PBE predicts that Mg1 O3 Zn2 (Cm, No. 8) (-1% isotropic strain within the (001) plane) has a d_max from Mg to its first coordination shell of 1.996 angstrom and an εzz (z normal to the (001) plane) of 0.965 %.